Simulation summary

formula	symmetry	case	theory	remark	result
rhodium monosilicide	Pnma, orthorhombic	0.2 at.% Si-rich	PBEsol + transition-state theory with r2SCAN vibrations	the same calculation in r2SCAN missed its lab check on diffusion in compounds; a lower path may exist	Arrhenius activation energy at 300 °C of the net-transport (not tracer) diffusivity of Si (along c) 1.96 eV; log10 of the net-transport (not tracer) diffusivity of Si in cm²/s at 100 °C (along c) -28.7; log10 of the net-transport (not tracer) diffusivity of Si in cm²/s at 300 °C (along c) -19.5; log10 of the net-transport (not tracer) diffusivity of Si in cm²/s at 400 °C (along c) -16.9
CaSi	Cmcm	stoichiometric crystal	RPBE + transition-state theory with r2SCAN vibrations	the same calculation in r2SCAN missed its lab check on diffusion in compounds; a lower path may exist	Arrhenius activation energy at 300 °C of the net-transport (not tracer) diffusivity of Si (along c) 1.83 eV; log10 of the net-transport (not tracer) diffusivity of Si in cm²/s at 100 °C (along c) -26.6; log10 of the net-transport (not tracer) diffusivity of Si in cm²/s at 300 °C (along c) -18.0; log10 of the net-transport (not tracer) diffusivity of Si in cm²/s at 400 °C (along c) -15.6
PdSi	Pnma	0.2 at.% excess Pd	RPBE + transition-state theory with r2SCAN vibrations	the same calculation in r2SCAN missed its lab check on diffusion in compounds; a lower path may exist	Arrhenius activation energy at 300 °C of the net-transport (not tracer) diffusivity of Si (along c) 1.02 eV; log10 of the net-transport (not tracer) diffusivity of Si in cm²/s at 100 °C (along c) -17.0; log10 of the net-transport (not tracer) diffusivity of Si in cm²/s at 300 °C (along c) -12.2; log10 of the net-transport (not tracer) diffusivity of Si in cm²/s at 400 °C (along c) -10.9
iridium monosilicide	Pnma, orthorhombic	no deviation from stoichiometry	PBEsol + transition-state theory with r2SCAN vibrations	the same calculation in r2SCAN missed its lab check on diffusion in compounds; the perfect crystal would probably distort at 0 K; the crystal distorts easily, so it may depend on the cell; may not be converged with the cell's size; a lower path may exist	Arrhenius activation energy at 300 °C of the net-transport (not tracer) diffusivity of Si (along b) 3.29 eV; log10 of the net-transport (not tracer) diffusivity of Si in cm²/s at 100 °C (along b) -47.5; log10 of the net-transport (not tracer) diffusivity of Si in cm²/s at 300 °C (along b) -32.0; log10 of the net-transport (not tracer) diffusivity of Si in cm²/s at 400 °C (along b) -27.7